Simulation summary

When an O vacancy with added NH near the interface of amorphous HfO₂ on amorphous InGa₃Zn₂O₈ (z = 0.2 Å into amorphous HfO₂, with z = 0 at interface 1) is calculated with HISS (remark: one site in one model; a metastable level in HSE06; the glass itself may hold the carrier; the passivant doesn't stay bonded at the defect; includes a wider rearrangement of the stack; the same calculation in HSE06 missed its lab check), the +4/+3 trap level above the valence band edge of amorphous InGa₃Zn₂O₈ is 3.24 eV.